First-principles data

InGaSe2 (P-1) was studied in PBEsol, where its modulus of rigidity (Hill average) equals 13.00 GPa, its isotropic Young's modulus in the Voigt–Reuss–Hill (VRH) scheme equals 32.78 GPa, its maximum phonon frequency at Γ (simulation cell) equals 275.4 cm^-1, its isotropic Poisson ratio (VRH) equals 0.261, its longitudinal acoustic velocity (polycrystalline average) equals 2.695 km s⁻¹ and its vt (polycrystal) equals 1.533 km s⁻¹.